At the SevenNet-0+D3(BJ) (machine-learned potential) level, triclinic C28H26Si2 (space group P-1, triclinic) shows an E_form of -0.04 eV atom⁻¹.

According to r2SCAN+D4+SOC, face-centered cubic Ar has a cell volume per atom of 37.6 Å3/atom.

According to r²SCAN, tetragonal Mn2SnSe4 (space group I-42m, tetragonal) (at the lattice parameters of Mn2GeSe4) (remark: doubtful: it relaxed to a cell whose proportions differ from the given one's by over 8%) has an incompressibility of 34 GPa.

According to SevenNet-l3i5 (machine-learned potential), trigonal Ru3PtNi2 (space group P3m1, trigonal) has an incompressibility of 243 GPa.

At the PBEsol level, MgAgZn2Te4 (space group Ama2) shows an E_form of -0.35 eV atom⁻¹.

At the PET-MAD-S 1.6 (machine-learned potential) level, Ba2SnIn (space group Cm) (-4.5% uniaxial strain along [100]) shows a cell volume per atom of 45.0 Å3/atom.

At the EDIP (force field) level, 8H-SiC (under biaxial strain of -2.4% in the (11-20) plane) shows an E_strained − E_unstrained of 18.45 meV atom⁻¹ and an average in-plane stress (tensile positive) of -11.99 GPa.

At the optPBE-vdW level, monoclinic Hf5Se3S (space group Cm, monoclinic) (at the lattice parameters of Ti5Se3S) shows a mean density of states in a window of roughly ±0.2 eV centred on EF of 0.477 states/eV per atom.